monoclinic Hf₂V₂Si₃Ge [Pm, No. 6]
functional: PET-MAD-S 1.6 (machine-learned potential)
compression modulus: 152 GPa

Ta2NbC3 [C2/m]
functional: PET-OMat-S (machine-learned potential)
compression modulus: 306 GPa

TiMoCo2 [Fm-3m]
functional: PET-OMat-S (machine-learned potential)
compression modulus: 174 GPa

cubic Rh₂MnSi [Fm3̄m, No. 225]
functional: PET-OMat-S (machine-learned potential)
compression modulus: 203 GPa

orthorhombic BaSr₂Ta₃O₉ [Cmmm, No. 65]
functional: MACE-MPA-0 (machine-learned potential)
compression modulus: 175 GPa

cubic Mg₄Se₃S [Pm3̄m, No. 221]
functional: MACE-MPA-0 (machine-learned potential)
compression modulus: 63 GPa

trigonal InGaAlSb₃ [P3m1, No. 156]
functional: MACE-MPA-0 (machine-learned potential)
compression modulus: 46 GPa

cubic Mg₄TeSe₃ [P4̄3m, No. 215]
functional: MACE-MPA-0 (machine-learned potential)
compression modulus: 46 GPa